compound	space group	case	method	E_CBM − E_peak for the first F K-edge XANES peak (BSE) [eV]	X-ray linear dichroism (XLD) at the fluorine K edge [Mb]
tetragonal CsHfF5	P4/mmm, #123	element: F, site: F1	BSE on r2SCAN	3.5	3.313